Simulation summary

Compound & Symmetry & Method & Density of states N(E) averaged over approximately E$_{F}$ ± 0.4 eV [states/eV per atom] \\
\hline
SnTe$_{2}$ & No. 164 & r2SCAN+D3(BJ) & 0.505 \\